According to HSE, the Cu interstitial (Cuᵢ) in cubic indium aluminum arsenide In₃AlAs₄ (P4̄3m) (ordered alloy) has a minimum Cu–As interatomic distance in charge state +1 of 2.56 angstrom.